According to r²SCAN, LiNbN2 (space group Pnma) has a formation energy of -1.14 eV/atom.
At the HSE06 level, KAuTe (potassium gold telluride) (space group No. 67) shows a calculated band gap of 2.32 eV.